Computed values

Calculations on HgZn₂Te₃ (space group C2, monoclinic) with r²SCAN yield a lowest optical phonon at the zone centre (negative if imaginary) of 34.19 cm⁻¹, a mean lattice thermal conductivity at 300 K of 1.061 W/(m K) and a mean lattice thermal conductivity at 300 K with a single isotope of each element of 1.066 W/(m K).
Calculations on rock salt ScS (space group Fm3̄m, cubic) (under uniaxial strain of -2.25% in the [001] direction, other dimensions fixed) with HSE06 yield a lowest optical phonon at the zone centre (negative if imaginary) of 326.2 cm⁻¹.
With r²SCAN, we obtain for Rh3Cd2Sb (space group P-3m1) (on the lattice of Rh3Zn2Sb) a lowest optical phonon at the zone centre (negative if imaginary) of 114.8 cm⁻¹.
With EAM (force field), we obtain for TaPt (space group Cmcm, orthorhombic) (-3% equibiaxial strain in (010)) a lowest optical phonon at the zone centre (negative if imaginary) of 17.23 cm⁻¹.
Calculations on Ag₃AuSe₂ (space group R32, rhombohedral) with PET-OMAD-S+D3(BJ) (machine-learned potential) yield a lowest optical phonon at the zone centre (negative if imaginary) of -34.58 cm⁻¹.
With PET-OMat-S (machine-learned potential), we obtain for Cs₂SrOsO₆ (space group Fm3̄m, cubic) a lowest optical phonon at the zone centre (negative if imaginary) of 80.45 cm⁻¹.
With PET-OMAD-S (machine-learned potential), we obtain for ScZrRhCu (space group F4̄3m, cubic) (under 3 GPa pressure) a lowest optical phonon at the zone centre (negative if imaginary) of 83.55 cm⁻¹.
Calculations on cubic TaC (under uniaxial strain of +3% in the [111] direction, other dimensions fixed) with r²SCAN yield a lowest optical phonon at the zone centre (negative if imaginary) of 496.8 cm⁻¹.
Calculations on Cu₂InGaSe₂S₂ (space group Fmm2, orthorhombic) with GGA-PBEsol yield a lowest optical phonon at the zone centre (negative if imaginary) of 58.75 cm⁻¹.
With GGA-PBEsol, we obtain for vacancy-ordered double perovskite Rb₂PdBr₆ a lowest optical phonon at the zone centre (negative if imaginary) of 21.95 cm⁻¹.
Calculations on Ga₂Al₃As₅ (space group Cm, monoclinic) (-1.6% [100] uniaxial strain) with HSE06 yield a lowest optical phonon at the zone centre (negative if imaginary) of 75.45 cm⁻¹.
Calculations on CsRbSn2O3 (space group R-3m) (-0.8% biaxial strain in the (10-10) plane) with LDA yield a lowest optical phonon at the zone centre (negative if imaginary) of 40.47 cm⁻¹.